When a neutral selenium antisite on the copper site in a sheet of CuBiSeTe (32-atom cell, from the pure elements) is calculated with PBEsol+D3 (remark: doubtful: it includes the strain energy of another functional's geometry), the defect formation energy is 1.2 eV.